Calculated properties

Compound & Symmetry & System & Method & Remark & Result & measured \\
\hline
fergusonite lutetium niobate & C2/c, monoclinic & - & r²SCAN+rVV10 & - & calculated bandgap energy 4.1 eV & - \\
Cs2CuScBr6 & Fm-3m & - & DFT-HSE06 & - & calculated min. direct gap 3.65 eV & - \\
Ga$_2$Se$_2$Te & Cc, monoclinic & - & DFT-r2SCAN & - & ρ$_{calc}$ 5.09 g/cm^3; decomposition energy (negative if stable) 31 meV atom⁻¹; cohesive energy 3.19 eV atom⁻¹ & - \\
S$_4$SnSr$_3$ & Fmm2, orthorhombic & - & DFT-r2SCAN & - & E$_f$ -2.0 eV atom⁻¹ & - \\
LiSCN & Amm2 & - & r²SCAN+rVV10 & - & E$_f$ -0.2 eV atom⁻¹ & - \\
CaIn & Pm$\bar{3}$m, cubic & - & DFT-r2SCAN & - & reflectance at 555 nm 70 %; visible light transmittance of a film 10 nm thick 39 %; reflectance difference between polarizations at 555 nm 0 points & - \\
KO$_2$Rh & P6$_3$/mmc, hexagonal & - & DFT-HSE06 & - & calculated min. direct gap 3.49 eV & - \\
HfNaSSe & R$\bar{3}$m, rhombohedral & - & r²SCAN+rVV10, for the best-conducting or the mean polarisation & - & ħω at interband Im ε = 1 (best-conducting or mean polarization) 2.24 eV; lowest plasmon energy ħω_p (highest-conductivity or averaged polarization) 1.82 eV & - \\
As2Te2Se & R-3m & - & DFT-r2SCAN & - & electron DOS mass 0.17 m_e; lightest principal electron mass 0.10 m_e; electron effective mass in the heaviest direction 0.29 m_e; energy of the next band above the CBM at the same k-point, relative to the CBM 0.29 eV; m*$_{DOS}$,h 0.84 m_e; hole effective mass in the lightest direction 0.28 m_e & - \\
NH4Ga(HPO3)2 & P63 & - & DFT-r2SCAN & - & maximum phonon frequency ω$_{max}$ at the Gamma point (no NAC) 3460 cm-1; Raman shift of the strongest line from 700 to 1400 cm⁻¹ 1006 cm-1; differential Raman cross-section per unit volume of the most intense peak between 700 and 1400 cm⁻¹ 18.9 10⁻⁹ per cm and steradian; combined scattering efficiency of all Raman peaks from 700 to 1400 cm⁻¹ (longitudinal optical phonons omitted) 62.4 10⁻⁹ per cm and steradian; integrated intensity of the strongest Raman peak between 700 and 1400 cm⁻¹ relative to the whole spectrum 6 % & - \\
B$_2$Ir$_2$Lu & I4/mmm, tetragonal & - & DFT-PBEsol & - & atomic volume 13 Å³/atom & - \\
PSbTe$_3$ & R3m, rhombohedral & - & r²SCAN+rVV10 & - & E$_f$ 0.1 eV atom⁻¹ & - \\
HfTi2S6 & C2/m & - & DFT-r2SCAN & - & ρ$_{calc}$ 4.03 g/cm^3; decomposition energy (negative if stable) 14 meV atom⁻¹; cohesive energy 5.30 eV atom⁻¹ & - \\
AgPO3 & P212121 & - & DFT-r2SCAN & - & ρ$_{calc}$ 4.45 g/cm^3; decomposition energy (negative if stable) 21 meV atom⁻¹; cohesive energy 4.64 eV atom⁻¹ & - \\
Cs$_2$O$_4$TlV & Imm2, orthorhombic & - & DFT-r2SCAN & without LO-TO splitting & highest-frequency Γ mode without LO–TO splitting 841 cm-1 & - \\
TiO(SO4) & Cmc21 & - & r²SCAN+D4 & without LO-TO splitting & highest-frequency Γ mode without LO–TO splitting 1215 cm-1 & - \\
GeI$_2$ (germanium diiodide) & R$\bar{3}$m, rhombohedral & - & r²SCAN+D4 & - & calculated band gap of the free-standing monolayer 2.43 eV & - \\
MoO$_6$SbY & Pca2$_1$, orthorhombic & - & DFT-PBEsol & - & minimum principal strain per unit electric field along the polar axis -6.5 pC/N; k²_max (thickness-shear mode) 8.6 %; largest thin-film transverse piezoelectric coefficient e31,f 1.67 C m⁻²; highest thin-film figure of merit for energy harvesting (e31,f²/ε) 12.3 GPa & - \\
CsCrI$_3$ (cesium chromium triiodide) & C2/c, monoclinic & - & r²SCAN+rVV10, averaged at 300 K & - & avg. m$_h$* 3.33 m_e & - \\
Ca$_2$Pd$_2$Zn & Immm, orthorhombic & - & DFT-r2SCAN & - & atomic volume 21 Å³/atom & - \\
ZnBe4S5 & Cmc21 & temperature: 300, bands: hse06, carriers: holes, doping: 19 & derived from HSE06 and from r²SCAN's bands fitted to HSE06's (with spin-orbit coupling) & - & calculated E$_{gap}$ with SO coupling 4.72 eV & - \\
LaO$_2$Tl & R$\bar{3}$m, rhombohedral & - & DFT-r2SCAN & - & electronic part of the relative permittivity at the r²SCAN level 5.91 & - \\
LiMg4GaP4 & C2/m & gap: HSE06, wavelength: 589, thickness: 500 & an independent-particle absorption spectrum (r²SCAN, shifted to HSE06's gap) & - & calculated absorption onset relative to the band gap 0.92 eV; 589 nm refractive index 3.14; double refraction for 589 nm light 0.162 & - \\
TeO$_2$ (tellurium dioxide) & Pna2$_1$, orthorhombic & - & r²SCAN+rVV10 & - & ρ$_{calc}$ 5.12 g/cm^3; decomposition energy (negative if stable) 85 meV atom⁻¹; cohesive energy 3.77 eV atom⁻¹ & TeO2 (P41212): density = 5.9 g/cm³, cohesive energy = 3.57 eV per atom (heats of formation) \\
La$_2$Th & P$\bar{3}$m1, trigonal & - & a calculation of the electrons' pair interaction (RPA screening on LDA's bands) & - & Fermi-surface-averaged screened Coulomb interaction μ 0.41 & - \\
Ga$_2$Ge$_3$Tm$_3$ & Cmcm, orthorhombic & - & a learned potential, quasi-harmonic to first order, on a structure that the potential relaxed and DFT didn't & - & thermal expansion coefficient along the c axis at 300 K from a machine-learned potential 13.3 ppm/°C & - \\
CoSbSe & Pmn2$_1$, orthorhombic & - & r²SCAN+rVV10 & - & Q$_{LSP}$ (−ε′/ε″) at 1064 nm 0.00; reflectance at 1064 nm 47 %; visible light transmittance of a film 10 nm thick 20 %; reflectance difference between polarizations at 1064 nm 1 points & - \\
AgO$_6$RbTa$_2$ & R3m, rhombohedral & - & r²SCAN, of the electrons alone & - & refractive index n 2.308; optical birefringence 0.021 & - \\
Cu$_3$K$_3$P$_2$ & Cmcm, orthorhombic & - & r²SCAN+rVV10 & - & static dielectric constant 10 & - \\
F$_6$Li$_2$U & P321, trigonal & - & r²SCAN+U & - & magnetization M 0.0 Bohr magnetons per atom & - \\
K$_3$PdSr & P$\bar{3}$m1, trigonal & - & r²SCAN+rVV10 & - & ρ$_{calc}$ 1.85 g/cm^3; cohesive energy 2.00 eV atom⁻¹; DOS(E$_F$) 0.636 per eV per atom & - \\
Ba$_2$Ca$_2$H$_{12}$Rh$_3$ & Fmmm, orthorhombic & - & DFT-PBEsol & - & magnetization M 0.0 Bohr magnetons per atom & - \\